Within DFT (PBEsol), tetragonal NbVO₄ [P4̄m2, #115] (remark: doubtful: it includes the strain energy of another functional's geometry) is found to have a heat of formation of -2.43 eV/atom. Within DFT (PBE), tetragonal Al₂YLaO₆ [I4̄2m, #121] (remark: doubtful: it includes the strain energy of another functional's geometry) is found to have a heat of formation of -3.23 eV/atom.